DFT-HSE06 predicts that Ca4Hf3RuO12 (P4/mmm) has a max. atomic spin moment m<sub>s</sub> of 1.550 μB. DFT-HSE06 gives GaCu<sub>4</sub>Mg<sub>3</sub> (No. 139) a bulk modulus B<sub>0</sub> of 77 GPa. MGGAC gives Ni<sub>3</sub>Mn<sub>2</sub>CoMo<sub>6</sub> (No. 99) an electronic DOS in a window of about ±0.4 eV centered on the Fermi energy of 0.829 states/eV per atom, a spin polarization near the Fermi level of 6.74 % and a max. atomic spin moment m<sub>s</sub> of 3.361 μB. rVV10 gives C2Cl4N3Sb (Cmcm) an electron band mass of 0.75 m_e.